First-principles data

AgTeO$_5$N (space group Pbcn), (100) surface, outermost layer O, subsurface O and AgTeON, from the bulk band edges by r2SCAN => electron affinity (EA) 4.27 eV
olivine-type ZnTm$_2$S$_4$, (001) surface, outermost layer Zn, subsurface a half layer of S, S and 4 Tm, from the bulk band edges by r2SCAN (remark: 4f levels left out) => electron affinity (EA) 3.55 eV
Y$_2$CaS$_4$ (space group Pnma), (100) surface, outermost layer a half layer of S, subsurface a half layer of S, Y, Ca, Y, S, S, S, S, Y, Ca, Y and 2 S, from the bulk band edges by r2SCAN => electron affinity (EA) 4.51 eV
thortveitite-type manganese pyrophosphate, (110) surface, outermost layer 2 O, subsurface Mn, from the bulk band edges by HSE06 => electron affinity (EA) 1.66 eV
CsNa2BO3 (space group Pmmn), (110) surface, ending in half a plane of Cs over Na, from the bulk band edges by r2SCAN => electron affinity (EA) -1.39 eV
TiCu$_4$Se$_4$ (space group I$\bar{4}$2m), (112) surface, outermost layer Ti, subsurface 4 Se, from the bulk band edges by HSE06 => electron affinity (EA) 2.45 eV
Sr$_2$GeF$_8$ (space group C2/m), (20$\bar{1}$) surface, outermost layer F, subsurface F and Sr, from the bulk band edges by HSE06 => electron affinity (EA) 3.04 eV
Co$_5$V$_4$Sb$_5$ (space group I$\bar{4}$), (110) surface, outermost layer Co, subsurface VSb, from the bulk band edges by r2SCAN => electron affinity (EA) 3.78 eV
PdAs$_2$F$_{12}$ (space group P$\bar{1}$), (01$\bar{2}$) surface, outermost layer 2 F, subsurface 4 F, from the bulk band edges by HSE06 => electron affinity (EA) 6.93 eV
alpha-copper niobate, (011) surface, outermost layer O, subsurface O and O, from the bulk band edges by HSE06 => electron affinity (EA) 4.05 eV
BaDy2NiO5 (space group Immm), (010) surface, ending in 2 O over BaDy2NiO, from the bulk band edges by r2SCAN+U (remark: 4f levels left out) => electron affinity (EA) 2.86 eV
C$_{20}$H$_{28}$N$_8$Na$_2$NiO$_6$ (space group P$\bar{1}$), (012) surface, outermost layer N (out of NH), subsurface H (out of 3 H), C (out of C$_2$O), H (out of CNH), CN (out of C$_2$NH$_2$), H (out of CH), C (out of CH), CH$_2$ (out of C$_2$NH$_2$), OH, CN (out of CNH), CO (out of C$_2$O), 2 H (out of 3 H), Na, H (out of NH) and C, from the bulk band edges by r2SCAN+rVV10 => electron affinity (EA) 2.18 eV
WCr$_2$Ba$_3$O$_9$ (space group P6$_3$/mmc), (10$\bar{1}$2) surface, outermost layer Ba (out of BaO$_2$), subsurface a half layer of Ba, 2 O (out of BaO$_2$), Cr, 2 O, O, Ba, Cr$_2$W$_2$O$_8$, Ba, O, 2 O, Cr and BaO$_2$, from the bulk band edges by HSE06 => electron affinity (EA) 1.02 eV
aluminum niobate (AlNbO$_4$) (space group P2/c), (111) surface, outermost layer O, subsurface O and O, from the bulk band edges by r2SCAN => electron affinity (EA) 3.96 eV
Ca3SnS4 (space group P4/mmm), (001) surface, ending in half a plane of SnS over CaS, from the bulk band edges by HSE06 => electron affinity (EA) 3.58 eV
NbSr$_2$Li$_3$N$_4$ (space group Pnnm), (011) surface, outermost layer Li, subsurface Li and N, from the bulk band edges by HSE06 => electron affinity (EA) 0.25 eV
ZrSr$_2$Te$_4$ (space group Pbam), (201) surface, outermost layer Sr, subsurface Te, from the bulk band edges by r2SCAN+rVV10 => electron affinity (EA) 3.63 eV
Fe$_7$P$_6$O$_{24}$ (space group P$\bar{1}$), (01$\bar{1}$) surface, outermost layer O (out of FeO), subsurface a half layer of O, Fe (out of FeO) and PO$_2$, from the bulk band edges by r2SCAN+U => electron affinity (EA) 5.32 eV
CoAs$_2$O$_6$ (space group P$\bar{3}$1m), (10$\bar{1}$2) surface, outermost layer O, subsurface As, from the bulk band edges by r2SCAN+U => electron affinity (EA) 4.87 eV
BaSrTi2O6 (space group I4mm), (110) surface, ending in BaSrO2 over Ti2O4, from the bulk band edges by r2SCAN => electron affinity (EA) 1.05 eV
zinc aluminum telluride (ZnAl$_2$Te$_4$) (space group I$\bar{4}$), (110) surface, outermost layer a half layer of AlTe$_2$, subsurface Te, from the bulk band edges by HSE06 => electron affinity (EA) 3.81 eV
Zn3SeS2 (space group Cc), (010) surface, ending in Zn2SeS over Zn2S2, from the bulk band edges by HSE06 => electron affinity (EA) 3.57 eV
Ta$_6$Mg$_3$O$_{11}$ (space group P$\bar{3}$m1), (01$\bar{1}$1) surface, outermost layer Mg, subsurface Ta, from the bulk band edges by HSE06 => electron affinity (EA) 1.29 eV
TiCaTeO$_6$ (space group P312), (11$\bar{2}$2) surface, outermost layer O, subsurface 2 O, from the bulk band edges by r2SCAN => electron affinity (EA) 4.76 eV
Bi4SnTe7 (space group P-3m1), (0001) surface, ending in Te over Bi, Te and Sn, from the bulk band edges by HSE06 => electron affinity (EA) 4.36 eV
ZnCdSe$_2$ (space group Cm), (30$\bar{1}$) surface, outermost layer Se, subsurface Cd$_2$Zn$_2$Se$_3$, from the bulk band edges by r2SCAN+rVV10 => electron affinity (EA) 4.58 eV
AsS$_2$ (space group P$\bar{1}$), (010) surface, outermost layer S, subsurface S and As, from the bulk band edges by HSE06 => electron affinity (EA) 3.78 eV
Sr2MgBiSb (space group Cmc21), (100) surface, ending in Sr2MgBiSb over Sr2MgBiSb, from the bulk band edges by HSE06 => electron affinity (EA) 2.75 eV
CsKMo3O10 (space group P-1), (001) surface, ending in O over Cs, from the bulk band edges by r2SCAN => electron affinity (EA) 3.13 eV
rubidium trisulfide (Rb$_2$S$_3$) (space group Cmc2$_1$), (010) surface, outermost layer Rb, subsurface Rb and 2 S, from the bulk band edges by r2SCAN+rVV10 => electron affinity (EA) 1.46 eV
Sc$_4$BaSi$_5$O$_{17}$ (space group P2$_1$/m), (100) surface, outermost layer 2 O, subsurface Sc$_2$O$_7$, from the bulk band edges by HSE06 => electron affinity (EA) 1.64 eV
MoZnMg$_2$N$_4$ (space group I$\bar{4}$2m), (110) surface, outermost layer a half layer of Mg, subsurface N, from the bulk band edges by HSE06 => electron affinity (EA) 3.43 eV